First-principles data

compound & space group & case & theory & remark & result \\
\hline
Mg$_6$SiSn$_2$ & Immm, #71 & temp. 300 K & DFT (r2SCAN) & - & frequency below which phonons contribute 50% of κ$_L$ in 100 nm grains 69 cm-1; frequency below which phonons contribute 90% of κ$_L$ in 100 nm grains 205 cm-1 \\
cubic I$_6$Rb$_2$Te & - & - & HSE06 with spin–orbit coupling & - & intrinsic carrier concentration at 900 K 1.5e+16 cm^-3 \\
TbAg(C2O4)(SO4)·H2O & C2/m & - & r²SCAN+rVV10 & - & E$_{form}$ -1.69 eV/atom \\
K$_2$Li$_{14}$O$_{14}$Zr$_3$ & Immm, #71 & - & DFT (r2SCAN) & - & K RMS displacement per axis at 298 K 0.156 Å; Li RMS displacement per axis at 298 K 0.106 Å; Zr RMS displacement per axis at 298 K 0.063 Å; O RMS displacement per axis at 298 K 0.083 Å \\
Al$_4$C$_4$Th & I4/m, #87 & holes & HSE06 with spin–orbit coupling & - & maximum power factor divided by relaxation time at 300 K with a Seebeck coefficient magnitude of at least 100 μV/K 9.8 ×10¹⁰ W/(m K² s) \\
AsKZn & P6$_3$/mmc, #194 & holes & r²SCAN with spin–orbit coupling & The undoped crystal's own electrons and holes change the coefficient by 10 μV/K or more up to 10¹⁸ per cm³ at 900 K, and the second set's often at heavier doping and lower temperature too. Those values hang on the gap, and on giving electrons and holes the same relaxation time. r2SCAN usually makes a gap too narrow. HSE06 gives these bands a gap of 1.15 eV & Seebeck coefficient S at T = 900 K and doping concentration 1e+18 cm⁻³ 564 μV/K; Seebeck coefficient S at T = 900 K and doping concentration 1e+19 cm⁻³ 427 μV/K; Seebeck coefficient S at T = 900 K and doping concentration 1e+20 cm⁻³ 249 μV/K; Seebeck coefficient S at T = 900 K and doping concentration 1e+21 cm⁻³ 104 μV/K \\
C$_7$H$_{14}$O$_2$Cl$_2$ & P1, #1 & - & r²SCAN+rVV10 and r²SCAN & - & maximum longitudinal piezoelectric stress coefficient 0.24 C/m2; unsigned hydrostatic piezo coefficient d$_h$ 6.2 pC/N; largest electromechanical coupling k_t² 6.5 %; maximum effective transverse piezoelectric stress constant of a clamped thin film 0.11 C/m2; max. energy harvesting FoM 0.45 GPa \\
InS$_5$Sr$_2$Ti & Cmc2$_1$, #36 & - & r²SCAN and HSE06 & - & vibrational frequency with the highest IR intensity 241 cm-1; intensity of the strongest IR band 483 km/mol; infrared intensity sum 3624 km/mol; maximum polar LO phonon wavenumber 389 cm-1 \\